DFT (r2SCAN) gives tetragonal CrNbCN [P4/mmm, #123] a near-Fermi-level density of states (DOS, window half-width ≈ 0.4 eV) of 0.337 states/eV per atom and a highest spin magnetic moment among all atomic sites of 2.798 μB.

DFT (PBEsol) predicts that Ta4CrFe3 [I4/mmm] (I4/mmm order with 50% unlike pairs) has a near-Fermi-level density of states (DOS, window half-width ≈ 0.4 eV) of 0.786 states/eV per atom, a spin polarisation in the vicinity of the Fermi level of 35.76 %, a highest spin magnetic moment among all atomic sites of 1.042 μB and a ΔE vs. P4/mmm order of -5.184 meV per atom.

DFT (r2SCAN) predicts that MnCo3Ni12 [P4/mmm] (remark: doubtful: the cell isn't fully relaxed) has a near-Fermi-level density of states (DOS, window half-width ≈ 0.4 eV) of 0.930 states/eV per atom, a spin polarisation in the vicinity of the Fermi level of -69.09 % and a highest spin magnetic moment among all atomic sites of 3.656 μB.

BEEF-vdW predicts that trigonal VSn4S10 [P-3m1, #164] has a near-Fermi-level density of states (DOS, window half-width ≈ 0.4 eV) of 0.221 states/eV per atom, a spin polarisation in the vicinity of the Fermi level of 82.55 % and a highest spin magnetic moment among all atomic sites of 1.413 μB.

mBEEF gives tetragonal Re3Pb [P4mm, #99] a near-Fermi-level density of states (DOS, window half-width ≈ 0.4 eV) of 0.762 states/eV per atom.

r2SCAN+rVV10 predicts that cubic ZrB12 [Fm-3m, #225] (+2.4% biaxial strain in the (111) plane, other dimensions held) has a near-Fermi-level density of states (DOS, window half-width ≈ 0.4 eV) of 0.100 states/eV per atom.

DFT (r2SCAN) predicts that orthorhombic Ta3AgAu [Fmm2, #42] (I4mm order) has a near-Fermi-level density of states (DOS, window half-width ≈ 0.4 eV) of 0.558 states/eV per atom.

r2SCAN+D3(BJ) gives rhombohedral OsSb6O12 [R-3, #148] a near-Fermi-level density of states (DOS, window half-width ≈ 0.4 eV) of 0.321 states/eV per atom.

r2SCAN+D3(BJ)-ATM predicts that orthorhombic LiCa5Hg5Sn [Imm2, #44] has a near-Fermi-level density of states (DOS, window half-width ≈ 0.4 eV) of 0.474 states/eV per atom.

DFT (PBEsol) gives monoclinic V5Co7 [C2/m, #12] a near-Fermi-level density of states (DOS, window half-width ≈ 0.4 eV) of 1.264 states/eV per atom.

DFT (PBEsol) gives orthorhombic HfCoSi [Pnma, #62] (-1% biaxial strain in the (010) plane) a near-Fermi-level density of states (DOS, window half-width ≈ 0.4 eV) of 0.686 states/eV per atom, a strain energy per atom of 2.966 meV per atom and an average in-plane normal stress (+ tensile, − compressive) of -3.330 GPa.

hybrid DFT (HSE06) gives Zr3Ti5Si8 [Pm] a near-Fermi-level density of states (DOS, window half-width ≈ 0.4 eV) of 0.249 states/eV per atom.

DFT (r2SCAN) gives tetragonal Ca3Fe2O4Cl2 [I4/mmm, #139] (on the lattice of Sr3Fe2O4Cl2) a near-Fermi-level density of states (DOS, window half-width ≈ 0.4 eV) of 0.178 states/eV per atom, a spin polarisation in the vicinity of the Fermi level of -59.17 % and a highest spin magnetic moment among all atomic sites of 3.474 μB.

vdW-DF2 predicts that tetragonal Ni6CuAgAl4 [I4/mmm, #139] has a near-Fermi-level density of states (DOS, window half-width ≈ 0.4 eV) of 0.518 states/eV per atom.

optB86b-vdW predicts that Ti2Nb2WRu3 [P4mm] (P4mm order with 17% unlike pairs) has a near-Fermi-level density of states (DOS, window half-width ≈ 0.4 eV) of 0.674 states/eV per atom.

DFT (r2SCAN) predicts that orthorhombic MnAl6 (-1.5% uniaxial strain along [001]) has a near-Fermi-level density of states (DOS, window half-width ≈ 0.4 eV) of 0.316 states/eV per atom, a strain energy per atom of 1.607 meV per atom and a uniaxial tensile stress (negative in compression) of -2.364 GPa.

DFT (PBEsol) predicts that SrRhAg2F8 [I-4m2] (at 6 GPa) has a near-Fermi-level density of states (DOS, window half-width ≈ 0.4 eV) of 0.405 states/eV per atom, a spin polarisation in the vicinity of the Fermi level of 67.45 % and a highest spin magnetic moment among all atomic sites of 0.771 μB.

AM05 predicts that hexagonal NbCo2 [P63/mmc, #194] (-1% uniaxial strain along [0001]) has a near-Fermi-level density of states (DOS, window half-width ≈ 0.4 eV) of 1.450 states/eV per atom, a spin polarisation in the vicinity of the Fermi level of -6.34 % and a highest spin magnetic moment among all atomic sites of 0.649 μB.

SCAN predicts that CuPt-ordered InAs0.5Sb0.5 has a near-Fermi-level density of states (DOS, window half-width ≈ 0.4 eV) of 0.058 states/eV per atom.

vdW-DF-C09 predicts that cubic InFeIr2 [Pm-3m, #221] has a near-Fermi-level density of states (DOS, window half-width ≈ 0.4 eV) of 0.793 states/eV per atom, a spin polarisation in the vicinity of the Fermi level of -48.65 % and a highest spin magnetic moment among all atomic sites of 3.141 μB.

DFT (PBEsol) predicts that URuGa5 [P4/mmm] (+1.6% uniaxial strain along [001]) has a near-Fermi-level density of states (DOS, window half-width ≈ 0.4 eV) of 0.853 states/eV per atom, a highest spin magnetic moment among all atomic sites of 1.669 μB, a strain energy per atom of 1.575 meV per atom and a uniaxial tensile stress (negative in compression) of 1.773 GPa.

DFT-LDA predicts that cubic Ni3Se4 [Fd-3m, #227] has a near-Fermi-level density of states (DOS, window half-width ≈ 0.4 eV) of 0.657 states/eV per atom.

DFT (r2SCAN) gives orthorhombic Y6Ir3CoNi2Zn3 [Imm2, #44] a near-Fermi-level density of states (DOS, window half-width ≈ 0.4 eV) of 0.611 states/eV per atom.

DFT (PBEsol) predicts that ZrAuSn [Pnma] has a near-Fermi-level density of states (DOS, window half-width ≈ 0.4 eV) of 0.452 states/eV per atom.

r2SCAN+rVV10 predicts that tetragonal Ni6CoSi7 [P4/mmm, #123] (-1.5% biaxial strain in the (100) plane, other dimensions held) has a near-Fermi-level density of states (DOS, window half-width ≈ 0.4 eV) of 0.310 states/eV per atom.

DFT (r2SCAN) gives cubic Mo4Cr3WMn4Mg4 [P-43m, #215] (remark: doubtful) a near-Fermi-level density of states (DOS, window half-width ≈ 0.4 eV) of 0.722 states/eV per atom, a spin polarisation in the vicinity of the Fermi level of -1.36 % and a highest spin magnetic moment among all atomic sites of 3.549 μB.

LDA (VWN) gives tetragonal RhCo3Ni2Pt6 [I4/mmm, #139] a near-Fermi-level density of states (DOS, window half-width ≈ 0.4 eV) of 1.387 states/eV per atom, a spin polarisation in the vicinity of the Fermi level of -35.57 % and a highest spin magnetic moment among all atomic sites of 1.817 μB.

HISS predicts that orthorhombic V3C [Pnma, #62] has a near-Fermi-level density of states (DOS, window half-width ≈ 0.4 eV) of 0.458 states/eV per atom.

r2SCAN+rVV10 predicts that Au5NiAs [P4/mmm] has a near-Fermi-level density of states (DOS, window half-width ≈ 0.4 eV) of 0.647 states/eV per atom.

DFT (r2SCAN) predicts that monoclinic BaCuMnS3 [P21/m, #11] has a near-Fermi-level density of states (DOS, window half-width ≈ 0.4 eV) of 0.283 states/eV per atom, a spin polarisation in the vicinity of the Fermi level of 89.52 % and a highest spin magnetic moment among all atomic sites of 3.750 μB.

HISS predicts that trigonal Nb10Pb7 [P-31m, #162] (-0.8% biaxial strain in the (0001) plane) has a near-Fermi-level density of states (DOS, window half-width ≈ 0.4 eV) of 0.442 states/eV per atom, a strain energy per atom of 1.996 meV per atom and an average in-plane normal stress (+ tensile, − compressive) of -1.983 GPa.

DFT (PBEsol) predicts that orthorhombic MgCd3Nb4Bi4 [Amm2, #38] (on the lattice of MgCd3Hf4Bi4) (remark: doubtful) has a near-Fermi-level density of states (DOS, window half-width ≈ 0.4 eV) of 0.523 states/eV per atom.